First-principles data

compound	symmetry	case	method	remark	result
orthorhombic TiSi2 (titanium silicide)	Fddd	Cl on Si's site near Si on Ti's site, with a the shortest axis and c the longest	LAK + defect scattering theory	not checked against measurements	residual resistivity in the dilute limit (averaged over directions) 35.1 μΩ cm per at.%
orthorhombic HfSi2 (hafnium silicide)	Cmcm	N-vacancy pair (N_i–V_Si), vacancy on the 4c Si site whose nearest neighbor is Si at 2.58 Å, in a hole beside the vacant site	r²SCAN + defect scattering theory	not checked against measurements	residual resistivity in the dilute limit (averaged over directions) 75.0 μΩ cm per at.%; residual resistivity in the dilute limit (along a) 67.3 μΩ cm per at.%; residual resistivity in the dilute limit (along b) 130 μΩ cm per at.%; residual resistivity in the dilute limit (along c) 27.8 μΩ cm per at.%